DFT results

Calculations on NaIn<sub>2</sub>VCl<sub>6</sub> (sodium indium vanadium chloride) (Pnnm) with r2SCAN+U+rVV10 yield a mean atoms-in-molecules (AIM) basin volume for Na of 8.3 Å3, a mean atoms-in-molecules (AIM) basin volume for In of 31.3 Å3, a mean atoms-in-molecules (AIM) basin volume for V of 9.1 Å3 and a mean atoms-in-molecules (AIM) basin volume for Cl of 29.1 Å3.